Simulation summary

With r2SCAN+rVV10, we obtain for the reaction Al(dmae)2* + F* → Al vacancy + AlF(dmae)2(g) (dmae = 2-dimethylaminoethoxide) at a top Al atom (originally bonded to 5 F) on five-coordinate site of α-AlF₃(011̄2) (1.92 nm² slab cell) (remark: not checked against measurements; a state may be metastable) an E_des of the etch product of 6.03 eV.